reaction RhCp(CO)* → Rh(Cp)* + CO* on Rh(211) by r2SCAN+rVV10//rev-vdW-DF2 (remark: the same calculation in rev-vdW-DF2 missed its lab check; the slab's lower magnetic state isn't used) → E_a from the adsorbed reactant 0.35 eV
surface reaction SiHF3_ads → SiHF2_ads + F_ads on single-crystal Mo(111) by r2SCAN+rVV10//rev-vdW-DF2 (remark: the same calculation in rev-vdW-DF2 missed its lab check; it probably has a faster way to split; the saddle is mainly another motion than the bond's breaking) → E_a from the adsorbed reactant 0.14 eV, transition-state level on the energy profile, with the gas-phase reactant as zero -0.35 eV
surface reaction AlHBr_ads → AlH_ads + Br_ads on single-crystal W(110) by RPBE//rev-vdW-DF2 → E_a from the adsorbed reactant 0.60 eV
surface reaction SiH2_ads → SiH_ads + H_ads on single-crystal Ru(10-11) by optB88-vdW//rev-vdW-DF2 (remark: the same calculation in rev-vdW-DF2 missed its lab check) → E_a from the adsorbed reactant 0.04 eV
decomposition of surface-bound NCCN to 2 surface-bound CN fragments on the Ir(211) facet by RPBE//rev-vdW-DF2 → E_a from the adsorbed reactant 0.45 eV
reaction Hf(MeCp)(NH2)* → Hf(MeCp)(NH)* + H* on Hf/N-terminated HfN(100) by r2SCAN+rVV10//rev-vdW-DF2 (remark: the same calculation in rev-vdW-DF2 missed its lab check; the program warned about an electronic state; the barrier may be too low, as DFT didn't follow the whole path) → E_a from the adsorbed reactant 0.74 eV
SiH2SiH2(ads) → 2 SiH2(ads) on Mo3Si(110) with Si termination by RPBE//rev-vdW-DF2 (remark: a lower path, on which other bonds change too, may exist) → E_a from the adsorbed reactant 0.78 eV
the reaction CH3CH(CH3)NC(CH3)NC(CH2)CH3* → CH3C(CH2)NC(CH3)NC(CH3)CH3* + H* on Ni-terminated δ-Ni2Si(100) (axes b < a < c) by optB88-vdW//rev-vdW-DF2 (remark: the same calculation in rev-vdW-DF2 missed its lab check) → E_a from the adsorbed reactant 1.07 eV
surface reaction CF2O_ads → CFO_ads + F_ads on single-crystal Cu(111) by RPBE//rev-vdW-DF2 → E_a from the adsorbed reactant 1.07 eV, transition-state level on the energy profile, with the gas-phase reactant as zero 1.17 eV
C2H2(ads) → 2 CH(ads) on Al3Ta(110) with Al termination by rev-vdW-DF2 (remark: this method missed its lab check) → E_a from the adsorbed reactant 0.85 eV, transition-state level on the energy profile, with the gas-phase reactant as zero -0.93 eV
Ta((CH3)3CN)(NH2)* → Ta(NH2)* + (CH3)3CN* on the N-terminated ε-TaN(10-11) surface by optB88-vdW//rev-vdW-DF2 (remark: the same calculation in rev-vdW-DF2 missed its lab check) → E_a from the adsorbed reactant 1.19 eV
the reaction CH3C(O)CHC(CH2)O* → CH3CCHC(CH2)O* + O* on Co/Si-terminated CoSi(100) precovered with 15.4 Si per nm², 1.17 nm² cell by r2SCAN+rVV10//rev-vdW-DF2 (remark: the same calculation in rev-vdW-DF2 missed its lab check on clean surfaces' barriers; the surface itself rearranges; an adsorbed state may be short-lived; the layer rearranges into a higher form than its reference, and a lower one may exist; the slab's lower magnetic state isn't used) → E_a from the adsorbed reactant 0.29 eV